First-principles data

Task: estimate the rev-vdW-DF2 result for an ordered monolayer of the alcohol C12H26O (R-OH → RO* + ½ H2, R = dodecyl) on bare TiN(100) (3.74 molecules per nm², 1 per cell).
Answer: n(gauche) for the tail bonds 0 per cell, average number of bonds anchoring the adsorbate to the surface 1 per molecule and bond distance between the adsorbate O and the surface Ti 1.84 Å

Q: What does rev-vdW-DF2 give for an ordered monolayer of the phosphonic acid C11H25O4P (R-PO(OH)2 → RPO3H* + ½ H2, R = 11-hydroxyundecyl) on clean (110) facet of RuAl (coverage 3.99 molecules nm⁻², 1 per surface cell) (remark: r2SCAN+rVV10's magnetism here may be an artefact)?
A: The n(gauche) for the tail bonds is 0 per cell, the average number of bonds anchoring the adsorbate to the surface is 2 per molecule, the bond distance between the adsorbate O and the surface Al is 1.91 Å and the bond distance between the adsorbate O and the surface Ru is 2.19 Å.

Q: What does rev-vdW-DF2 give for an ordered monolayer of the sulfonic acid C12H26O3S (R-SO3H → RSO3* + ½ H2, R = dodecyl) on adsorbate-free Ta(110) surface (coverage 4.35 molecules nm⁻², 1 per surface cell)?
A: The n(gauche) for the tail bonds is 0 per cell, the average number of bonds anchoring the adsorbate to the surface is 3 per molecule and the average O–Ta bond length (molecule–surface) is 2.27 Å.

Q: What does rev-vdW-DF2 give for an ordered monolayer of the phosphonic acid C6H6F9O3P (R-PO(OH)2 → RPO3H* + ½ H2, R = 1H,1H,2H,2H-perfluorohexyl) on bare Cu(100) (2.63 molecules per nm², 1 per cell)?
A: The n(gauche) for the tail bonds is 0 per cell, the average number of bonds anchoring the adsorbate to the surface is 4 per molecule and the average O–Cu bond length (molecule–surface) is 2.15 Å.

Q: What does rev-vdW-DF2 give for an ordered monolayer of the sulfonic acid C10H5F17O3S (R-SO3H → RSO3* + ½ H2, R = 1H,1H,2H,2H-perfluorodecyl) on adsorbate-free Co(0001) surface (coverage 3.17 molecules nm⁻², 1 per surface cell)?
A: The n(gauche) for the tail bonds is 0 per cell, the average number of bonds anchoring the adsorbate to the surface is 3 per molecule and the average O–Co bond length (molecule–surface) is 2.11 Å.